First-principles data

## HfZr2TiO8 [P-4m2], at 16 GPa
r2SCAN meta-GGA results
computed band gap: 2.7 eV

## CrNiSe2 [P-3m1]
MACE-MPA-0 (machine-learned potential) results
volume: 17 A^3/atom